Simulation summary

Mg5ZnO6 (space group P-6m2, #187) by DFT-r2SCAN -> lattice constant a 3.477 Å, lattice constant c 12.62 Å, density 3.556 g/cm³, mean distance to the nearest neighbour 2.008 Å, shortest distance from Mg to its first shell of neighbours 2.008 Å, longest distance from Mg to its first shell of neighbours 2.114 Å
CaSnZnSb2 (space group Cmc2_1, #36) by DFT-PBEsol (remark: doubtful: the k-mesh, or the interpolation on it, may be too coarse) -> lattice constant a 4.813 Å, lattice constant b 16.04 Å, lattice constant c 6.862 Å
HgZn4SeTe4 (space group Cm, #8) by DFT-HSE06 -> lattice constant a 22.58 Å, lattice constant b 4.337 Å, lattice constant c 6.124 Å, density 6.045 g/cm³, mean distance to the nearest neighbour 2.608 Å, β of the conventional cell 105.6 °
TlGaSSe (space group P6_3mc, #186) by rVV10 -> lattice constant a 3.922 Å, lattice constant c 16.25 Å, density 5.909 g/cm³, mean distance to the nearest neighbour 2.579 Å, shortest distance from Tl to its first shell of neighbours 2.685 Å, longest distance from Tl to its first shell of neighbours 2.722 Å